Compound; Symmetry; System; Method; Remark; Result
the gas-phase reaction ZnH(NHtBu) → ZnH(NH2) + Me2C=CH2; -; -; ωB97M-V//PBE0-D3(BJ); not checked against measurements; "one-step activation enthalpy at 298 K 273.3 kJ mol⁻¹; Gibbs activation energy of the one-step reaction at 298 K and 1 bar 273 kJ mol⁻¹; Gibbs activation energy of the one-step reaction at 500 K and 1 bar 273 kJ mol⁻¹; Gibbs activation energy of the one-step reaction at 700 K and 1 bar 273 kJ mol⁻¹"
a parallel bilayer of WS2 in AbA BcB stacking; -; at -4% biaxial strain, sites lettered from the bottom, anions in capitals; r²SCAN+rVV10; not checked against measurements; theoretical band gap 1.74 eV
O₂ on TiN(111) capped by 1 ML O in the N lattice sites of the next layer; -; coverage 1.08 per nm², reacted: split into 2 × O (on Ti), 1 O-O bond opened; r²SCAN+rVV10; "not checked against measurements; an idealized termination; other products may be lower"; reactive chemisorption energy, gas-phase reference (negative = exothermic) -4.49 eV
zinc-blende cadmium sulfide; F-43m; As incorporated on the Cd sublattice, with the pure elements as reservoirs; HSE; not checked against measurements; "defect formation energy with E_F halfway between the VBM and CBM 2.37 eV; thermodynamically stable charge state at E_F = E_VBM + E_g/2 1 e; defect formation energy at the valence band maximum (q = +3) 0.53 eV; defect formation energy at the valence band maximum (q = +1) 1.31 eV"
substitutional Cu on the W site in amorphous W₃₆Si₁₄N₅₀; -; mean over sites; PBEsol on r²SCAN geometries; "not checked against measurements; a learned potential made the glass; the glass settled further at some sites; only 2 sites gave a value; sites were chosen for an easy hop of the host's atom"; barrier to jump into a neighbouring W vacancy 0.29 eV
InP (indium phosphide); -; Fe incorporated on the In sublattice, net spin 5 μB at charge 0 and 4 μB at charge -1; HSE; this level is far from its measurements; "configuration coordinate displacement ΔQ for the 0/-1 transition 1.31 amu^½ Å; max. atomic displacement, 0/-1 0.04 angstrom"
Cl substitution for Si at the (111) TB in MnP-type NiSi; -; one solute atom per 1.14 nm²; RPBE; not checked against measurements; ΔE_seg for the lowest-energy segregation site, bulk NiSi substitutional reference (negative = attractive) -0.60 eV
low-density non-crystalline InGaZnO₄ (mass density 5.53 g/cm³); -; In atom (bonded to 6 O at 2.09 to 2.43 Å), defect-free, quenched sample 4; r²SCAN with semicore states; "such values missed their lab check, which had only other elements; a learned potential made the glass"; indium-115 quadrupolar coupling C_Q 245 MHz
hydrogenated amorphous silicon carbide (SiC:H) with 42% H (modelled as Si40C44H60); -; reaction Si-CH3 + H2O → Si-OH + CH4 of one molecule with one Si-CH3 bond, at one 1.89 Å bond picked for a low product, with the attacked Si bonded to 3 C and 1 Si, and the leaving C to 3 H and 1 Si at angles of 107°, 107° and 119° to the bond, at the transition state; r²SCAN+rVV10; the glass is a bond-switching model; "imaginary vibrational frequency with the remaining glass atoms frozen 1135 cm^-1; internuclear distance r between the attacked silicon and the leaving carbon 2.33 angstrom; r(Si_attacked–O_molecule) 1.93 angstrom; distance between the O of the molecule and the transferred H 1.18 angstrom; r(leaving C···transferred H) 1.39 angstrom"
GaSb (gallium antimonide); F-43m; N on Sb's site at the antiphase boundary on (110), charge 0; PBEsol on rescaled r²SCAN geometries (VASP); not checked against measurements; "E_seg at the site nearest the fault plane, negative for binding 0.297 eV; ΔE_seg (most favorable site near the fault, negative = segregation favored) -0.066 eV"
Si₂N₂O with an amorphous structure; -; reaction Si-O + H2 → Si-H + H-O of one molecule with one Si-O bond, at one 1.64 Å bond picked for a low transition state, with the attacked Si bonded to 1 O and 3 N, and the leaving O to 2 Si at an angle of 115° to the bond; r²SCAN+rVV10; "this method missed its lab check on reaction energies; a learned potential made the glass; the attacked bond doesn't fully break"; "change in Gibbs free energy on reaction at 1 bar per gaseous species and 25 °C 1.61 eV; change in Gibbs free energy on reaction at 1 bar per gaseous species and 400 °C 2.11 eV; change in Gibbs free energy on reaction at 1 bar per gaseous species and 900 °C 2.77 eV"
2L α-In₂Se₃ (AcBbA/BcCaB, tetrahedral sides inward); -; at +4% biaxial strain, sites lettered from the bottom, anions in capitals; rev-vdW-DF2; "not checked against measurements; sensitive to the choice of valence shells"; vertical separation between the closest atomic planes of neighboring layers 2.941 angstrom
an isolated pair of neutral Ni and Xe atoms; -; lowest electronic state found, spin-unrestricted; scalar-relativistic r²SCAN; -; "number of unpaired electrons (n_α − n_β) at r = 1.5 Å 0.00; number of unpaired electrons (n_α − n_β) at r = 1.6 Å 0.00; number of unpaired electrons (n_α − n_β) at r = 1.8 Å 0.00; number of unpaired electrons (n_α − n_β) at r = 2 Å 0.00; number of unpaired electrons (n_α − n_β) at r = 2.2 Å 2; number of unpaired electrons (n_α − n_β) at r = 2.4 Å 2"
hcp Ru(0001) / 7.1 C atoms per nm² / fcc Rh(111) junction; -; listed from the bottom up, strained by up to 0.3%, close-packed rows parallel; r²SCAN; "this method missed its lab check; an idealized interface; it has moments that may be an artifact; a lower structure may exist"; work of separation at the weakest cut 3.72 J/m2
CH3I adsorbed on Mo/N-terminated β-Mo2N(001); -; -; detailed balance with unit sticking on optB88-vdW//rev-vdW-DF2; the same calculation in rev-vdW-DF2 missed its lab check on binding energies; "desorption rate constant at 200 °C, log10(k/s⁻¹) 3.2; desorption rate constant at 300 °C, log10(k/s⁻¹) 5.2; desorption rate constant at 400 °C, log10(k/s⁻¹) 6.5"
gas-phase reaction CoCp2 + Si(NH2)4 → Co(NHSi(NH2)3)Cp + CpH; -; "second reactant: a molecular model of an amino group; surface modeled: silicon nitride"; r²SCAN-D4//ωB97X-D3(BJ); "not checked against measurements; the saddle lies below the separated products; another of the model's groups binds in the highest saddle, which may lie too low"; enthalpic barrier at 298 K from infinitely separated reactants along the doublet reaction path 101.0 kJ mol⁻¹